First-principles data

β-Ga2O3 (C2/m), Be on Ga's site next to Ge on Ga's site, charge 0, on the Ga site with 4 O at 1.84 to 1.87 Å, atom: Ge with 4 O at 1.76 to 1.79 Å, part of the defect by HSE06 ΔSCF on r2SCAN geometries (remark: such values missed their lab check) -> Ge 2p XPS chemical shift vs. Ge on the Ga site (q = +1) -0.44 eV
monoclinic Al$_3$YN$_4$ (Cm), Pd$_\text{i}$ defect, ordered phase of the alloy by DFT (r2SCAN) (remark: this charge state isn't settled) -> shortest Pd–N bond length, q = +3 2.20 Å, shortest Pd–N bond length, q = +2 2.19 Å, shortest Pd–N bond length, q = +1 2.04 Å, shortest Pd–N bond length, q = 0 1.98 Å, shortest Pd–N bond length, q = -1 2.35 Å
ordered Hf$_{0.5}$Zr$_{0.5}$O$_2$ (P2$_1$), Cr$_\text{i}$ defect, ordered phase of the alloy by DD-RSH-CAM (remark: a lower state may be missing; this method missed its lab check on levels) -> emission FWHM at room temperature for hole capture in charge state +2 0.94 eV
gaseous AlMe3(thf), name: trimethyl(tetrahydrofuran)aluminium by G0W0@ωB97X-D3(BJ)//ωB97X-D3(BJ) -> BE of occupied level 1 (levels counted from the highest, degeneracies grouped) 9.1 eV
Mo (Im-3m), solute Bi on the (110) surface, unreconstructed, with the step along [1-11], on the vicinal (5 4 -1) surface with terraces 11.5 Å wide, one Bi per 8.1 Å of step, with Bi in place of a top-layer Mo atom in the terrace's middle by DFT (PBEsol) (remark: converged only to about 0.04 eV) -> work function change relative to the clean surface -0.14 eV
atomic O adsorbed on Ru(0001) precovered with 1.9 Me-amd per nm², 1.59 nm² cell, Me-amd: N,N'-dimethylacetamidinate by RPBE//rev-vdW-DF2 (remark: the same calculation in rev-vdW-DF2 missed its lab check on clean surfaces; the clean surface's cell may differ in width) -> E$_{ads}$ − E$_{ads}$(clean surface), positive if weaker 0.03 eV
the aqueous conversion of [Ag(NO3)2(H2O)2]⁻ (roughly seesaw, singlet, ligand bound by 2 O) to [Ag(NO3)2(H2O)]⁻ (seesaw, singlet, ligand bound by 3 O), balanced by liquid water; ligand, in any protonation state: nitrate by PBE0-D3(BJ)/SMD//B3LYP-D4 with no outer waters (remark: not checked against measurements) -> Gibbs energy change under standard-state conditions at 25 °C -10.6 kJ mol⁻¹
Si vacancy near the Al$_2$O$_3$/Si(001) interface, 0.4 Å into the Si from interface 2, the lower (001) face of Si against Al2O3, at a site bonded to 2 O + 2 Si by hybrid DFT (HSE06) (remark: one site in one model; includes a wider rearrangement of the stack; not converged with the cell's size; this method missed its lab check) -> 0/-1 trap level above the silicon valence band edge 0.56 eV, E$_c$ − E(0/-1), Si 0.57 eV, ε(0/-1) − E$_{VBM}$, a-Al$_2$O$_3$ 3.99 eV, (0/-1) charge transition level below the CBM of amorphous Al$_2$O$_3$ 1.45 eV, -1/-2 trap level above the silicon valence band edge 0.89 eV, E$_c$ − E(-1/-2), Si 0.24 eV